Calculations on C2PCl9 in R-3m with r2SCAN + spin-orbit coupling yield an energy separation of the spin-split valence bands of 0.00 meV, a k-linear spin-splitting coefficient of the valence band of 0.00 eV Å, a conduction-band spin splitting of 0.00 meV and a spin-splitting coefficient αCB of 0.00 eV Å.
Calculations on Cs4HSeCl in I4mm with r2SCAN + spin-orbit coupling yield an energy separation of the spin-split valence bands of 0.00 meV and a conduction-band spin splitting of 0.00 meV.
With r2SCAN + spin-orbit coupling, we obtain for rhombohedral SrLa₂HfO₆ in R3, no. 146 an energy separation of the spin-split valence bands of 21 meV, a conduction-band spin splitting of 0.00 meV and a spin-splitting coefficient αCB of 0.06 eV Å.
Calculations on delafossite AgAlO2 in R-3m with r2SCAN + spin-orbit coupling yield an energy separation of the spin-split valence bands of 0.00 meV, a k-linear spin-splitting coefficient of the valence band of 0.00 eV Å, a conduction-band spin splitting of 0.00 meV and a spin-splitting coefficient αCB of 0.00 eV Å.
Calculations on orthorhombic Cs₂Ag₂GeS₄ in Fddd, no. 70 with r2SCAN + spin-orbit coupling yield an energy separation of the spin-split valence bands of 0.00 meV, a k-linear spin-splitting coefficient of the valence band of 0.00 eV Å, a conduction-band spin splitting of 0.00 meV and a spin-splitting coefficient αCB of 0.00 eV Å.
With r2SCAN + spin-orbit coupling, we obtain for monoclinic RbAlBP₂O₈(OH) in P2₁/c, no. 14 an energy separation of the spin-split valence bands of 0.00 meV, a k-linear spin-splitting coefficient of the valence band of 0.00 eV Å, a conduction-band spin splitting of 0.00 meV and a spin-splitting coefficient αCB of 0.00 eV Å.
With r2SCAN + spin-orbit coupling, we obtain for orthorhombic CsAuThTe₃ in Cmcm, no. 63 an energy separation of the spin-split valence bands of 0.00 meV, a k-linear spin-splitting coefficient of the valence band of 0.00 eV Å, a conduction-band spin splitting of 0.00 meV and a spin-splitting coefficient αCB of 0.00 eV Å.
Calculations on rhombohedral NaMgAl(SO₄)₃ in R3c, no. 161 with r2SCAN + spin-orbit coupling yield an energy separation of the spin-split valence bands of 0.00 meV and a conduction-band spin splitting of 0.00 meV.
With r2SCAN + spin-orbit coupling, we obtain for BaCu2SiSeS3 in P1 an energy separation of the spin-split valence bands of 0.00 meV and a conduction-band spin splitting of 0.00 meV.
Calculations on monoclinic Li₄ZnCl₆ in Cc, no. 9 with r2SCAN + spin-orbit coupling yield an energy separation of the spin-split valence bands of 0.00 meV, a k-linear spin-splitting coefficient of the valence band of 0.06 eV Å and a conduction-band spin splitting of 0.00 meV.
Calculations on K2TeSe2 in Cmc21 with r2SCAN + spin-orbit coupling yield an energy separation of the spin-split valence bands of 1 meV and a conduction-band spin splitting of 14 meV.
Calculations on triclinic C₃₂H₂₆O₆ in P1̄, no. 2 with r2SCAN + spin-orbit coupling yield an energy separation of the spin-split valence bands of 0.00 meV, a k-linear spin-splitting coefficient of the valence band of 0.00 eV Å, a conduction-band spin splitting of 0.00 meV and a spin-splitting coefficient αCB of 0.00 eV Å.
Calculations on triclinic Zr₂ON₂ in P1, no. 1 with r2SCAN + spin-orbit coupling yield an energy separation of the spin-split valence bands of 3 meV and a conduction-band spin splitting of 0.00 meV.
With r2SCAN + spin-orbit coupling, we obtain for orthorhombic LiTl₂AgTe₂ in Ibam, no. 72 an energy separation of the spin-split valence bands of 0.00 meV, a k-linear spin-splitting coefficient of the valence band of 0.00 eV Å, a conduction-band spin splitting of 0.00 meV and a spin-splitting coefficient αCB of 0.00 eV Å.
With r2SCAN + spin-orbit coupling, we obtain for triclinic GaIBr in P1, no. 1 an energy separation of the spin-split valence bands of 41 meV, a k-linear spin-splitting coefficient of the valence band of 0.22 eV Å and a conduction-band spin splitting of 45 meV.
Calculations on Al2S3 in I41/amd with r2SCAN + spin-orbit coupling yield an energy separation of the spin-split valence bands of 0.00 meV, a k-linear spin-splitting coefficient of the valence band of 0.00 eV Å, a conduction-band spin splitting of 0.00 meV and a spin-splitting coefficient αCB of 0.00 eV Å.